Computed values

reduced-density amorphous InGaZnO4 (ρ = 5.24 g cm⁻³), Zn atom (bonded to 3 O at 1.84 to 1.90 Å), defect-free, quenched sample 4 | r2SCAN with semicore states (remark: such values missed their lab check; a learned potential made the glass) | nuclear quadrupole coupling constant C_Q of ⁶⁷Zn 56.1 MHz